DFT results

strontium magnesium molybdate in I4/m, no. 87, hole transport; r²SCAN + spin-orbit coupling; highest power factor over relaxation time (300 K) 30 ×10¹⁰ W/(m K² s); highest power factor over relaxation time (600 K) 55 ×10¹⁰ W/(m K² s); highest power factor over relaxation time (900 K) 65 ×10¹⁰ W/(m K² s)
ordered Mg0.4Zn0.6Se0.2S0.8 in I-4m2, no. 119, conduction-band electrons; HSE06 + spin-orbit coupling; highest power factor over relaxation time (300 K) 1.9 ×10¹⁰ W/(m K² s); highest power factor over relaxation time (600 K) 5.2 ×10¹⁰ W/(m K² s); highest power factor over relaxation time (900 K) 9.3 ×10¹⁰ W/(m K² s)
SrLaAl3O7 in Cmm2, no. 35, hole transport; HSE06 + spin-orbit coupling (remark: The holes are so heavy that they may hop rather than move in bands, which the calculation assumes); highest power factor over relaxation time (300 K) 8.8 ×10¹⁰ W/(m K² s); highest power factor over relaxation time (600 K) 11 ×10¹⁰ W/(m K² s); highest power factor over relaxation time (900 K) 11 ×10¹⁰ W/(m K² s)
LaMoN3 in C2/c, no. 15, conduction-band electrons; HSE06 + spin-orbit coupling; highest power factor over relaxation time (300 K) 14 ×10¹⁰ W/(m K² s); highest power factor over relaxation time (600 K) 18 ×10¹⁰ W/(m K² s); highest power factor over relaxation time (900 K) 21 ×10¹⁰ W/(m K² s)